{"compound": "SbGaSe2S", "system": "free-standing 2D crystal, 2L, parallel orientation, Se eclipsing Se", "method": "DFT-LDA", "remark": "doubtful", "E_vac − E_CBM [eV]": 4.9}
{"compound": "Zr2N", "space_group": "P42/mnm", "method": "GGA-PBEsol", "ΔEf [eV per atom]": -1.4}
{"compound": "tetragonal CoCu", "space_group": "P4/mmm", "system": "1/1 superlattice", "method": "r2SCAN meta-GGA", "density of states N(E) averaged over approximately EF ± 0.4 eV [states/eV per atom]": 0.569, "electron spin polarization in an energy window around EF [%]": -51.77, "largest local spin magnetic moment μ_spin [μ_B]": 1.967}
{"compound": "Pt2NiPdSi2", "space_group": "P-4m2", "system": "2 + 2 superlattice", "method": "DFT-LDA", "ΔEf [eV per atom]": -0.7}